{"compound": "barium silver gold phosphide Ba2AgAuP2", "space_group": "P-6m2, #187", "method": "r²SCAN", "ρ [g cm⁻³]": 6.833, "mean nearest-neighbour distance [Å]": 2.860, "lattice parameter along the a axis [Å]": 4.464, "lattice parameter c [Å]": 9.032, "mean P-site bond distance (CN = 3) [Å]": 2.577}